Computed values

Sb_Mo defect in a free-standing 2H-MoS2 monolayer was studied in r2SCAN+rVV10 (remark: a lower bound, as the guest's own compounds aren't counted; not checked against measurements), where its formation energy of the neutral defect (Mo-rich, Sb from solid Sb) equals 5.78 eV and its formation energy of the neutral defect (S-rich, Sb from solid Sb) equals 3.00 eV.
Within HSE06 hybrid DFT, F on Se's site beside a vacancy of Se in the same plane in free-standing monolayer 2H-WSe2 (remark: the same atoms are lower as another defect; a lower bound, as the guest's own compounds aren't counted; not checked against measurements) is found to have a neutral-state formation energy, W-rich, relative to F2 gas for F of 0.67 eV and a neutral-state formation energy, Se-rich, relative to F2 gas for F of 2.62 eV.
C on S's site in free-standing monolayer WS2 (2H) under 2% biaxial tension was studied in HSE06 hybrid DFT (remark: a lower bound, as the guest's own compounds aren't counted; not checked against measurements), where its neutral-defect formation energy (tungsten-rich, C from graphite) equals 2.59 eV and its neutral-defect formation energy (sulfur-rich, C from graphite) equals 3.94 eV.